Compound; Symmetry; Case; Functional; Result
Mg2Zn4SeS4Te; P3; -; PET-MAD-S 1.6 (machine-learned potential); Debye temperature from elastic constants 294.9 K
Sc3Ni2Ga; P4/mmm; -; AM05+SOC; density of states within about 0.2 eV of the Fermi energy 0.676 states/eV per atom
SrLaPSe; R3m; +1.6% biaxial strain in the (0001) plane, other dimensions held; MS2; "energy difference ΔE with respect to the unstrained lattice 6.051 meV atom⁻¹; average of the two in-plane principal stresses (tension taken as positive) 2.066 GPa"
Ta2Cu2Si2AsP; P4mm; -; PET-OMat-S (machine-learned potential); incompressibility 153 GPa